Formula & Space group & System & Method & Remark & Result \\
\hline
L12 Fe3Pt & Pm-3m & W substituting for Pt, 1 in 8 & r2SCAN & - & D(E) averaged from about 0.4 eV below to about 0.4 eV above E$_{F}$ 0.901 states/eV per atom; spin polarization around the Fermi energy -63.43 %; net μ$_{spin}$ per cell 71.71 μ_B; highest spin moment of any atom 3.073 μ_B \\
CaIr$_{4}$Si$_{2}$ & P4$_{2}$/mnm & - & r2SCAN+SOC & - & D(E) averaged from about 0.4 eV below to about 0.4 eV above E$_{F}$ 0.585 states/eV per atom \\
Pt$_{2}$Al$_{3}$ & P$\bar{3}$m1 & vanadium replacing Pt, 1 out of 18 & PBEsol & - & D(E) averaged from about 0.4 eV below to about 0.4 eV above E$_{F}$ 0.264 states/eV per atom; spin polarization around the Fermi energy 3.89 %; net μ$_{spin}$ per cell 2.935 μ_B; highest spin moment of any atom 2.025 μ_B \\
CsCl-type RhIn & - & Cd$_\text{Rh}$ center, 1 out of 16 & HSE06 & - & D(E) averaged from about 0.4 eV below to about 0.4 eV above E$_{F}$ 0.424 states/eV per atom \\
TiW & R3 & H$_\text{i}$[0] center, 32-atom supercell & r2SCAN & doubtful: the average over energy may be far from the value at the Fermi level itself, and can even change the other way & D(E) averaged from about 0.4 eV below to about 0.4 eV above E$_{F}$ 0.892 states/eV per atom \\
Ca$_{2}$MgZn$_{3}$ & P6$_{3}$/mmc & Cu$_\text{Mg}$ center, 1 out of 6 & HSEsol & - & D(E) averaged from about 0.4 eV below to about 0.4 eV above E$_{F}$ 0.435 states/eV per atom \\
Ba$_{3}$Ti$_{2}$MoO$_{9}$ & P$\bar{3}$m1 & V$_\text{O}$[0] center (next to 2 Ti), 30-atom supercell & HSE06 & doubtful: the run may have ended in a false, metastable or unconverged electronic or spin state & D(E) averaged from about 0.4 eV below to about 0.4 eV above E$_{F}$ 0.303 states/eV per atom \\
Sc$_{4}$AsSb$_{3}$ & Cmmm & - & LDA & - & D(E) averaged from about 0.4 eV below to about 0.4 eV above E$_{F}$ 0.215 states/eV per atom \\
TaPt$_{9}$Ga$_{2}$ & P4/mmm & V$_\text{Pt}$[0] center (site 1 of 4), 24-atom supercell & PBEsol & - & D(E) averaged from about 0.4 eV below to about 0.4 eV above E$_{F}$ 0.428 states/eV per atom \\
TaIr$_{2}$Cu & I4/mmm & - & HSE06 & - & D(E) averaged from about 0.4 eV below to about 0.4 eV above E$_{F}$ 0.380 states/eV per atom \\
TaRu2RhAl2 & P4mm & - & SCAN+rVV10 & - & D(E) averaged from about 0.4 eV below to about 0.4 eV above E$_{F}$ 0.531 states/eV per atom \\
YZn6Ga2 & P4/mmm & La substituting for Y, 1 in 4 & PBEsol & - & D(E) averaged from about 0.4 eV below to about 0.4 eV above E$_{F}$ 0.244 states/eV per atom \\